{"formula": "NiAs-type nickel monoantimonide (21-30) surface", "case": "without spin polarization", "xc": "DFT-PBEsol", "E_vac − E_F [eV]": 4.48}